Computed values

With r2SCAN, we obtain for Cu2Zn3 (space group #74) a 3d orbital population per Cu atom (occupied states) of 9.8, a centroid of the occupied Cu 3d PDOS (EF = 0) of -3.46 eV, a 3d orbital population per Zn atom (occupied states) of 10 and a centroid of the occupied Zn 3d PDOS (EF = 0) of -7.61 eV.
Calculations on Zn2Sn2As3N (space group C2) with r2SCAN yield a 4s orbital population per As atom (occupied states) of 1.7, a centroid of the occupied As 4s PDOS (EF = 0) of -10.75 eV, a 4p orbital population per As atom (occupied states) of 4.0, a centroid of the occupied As 4p PDOS (EF = 0) of -2.72 eV, a 2p orbital population per N atom (occupied states) of 4.4 and a centroid of the occupied N 2p PDOS (EF = 0) of -4.00 eV.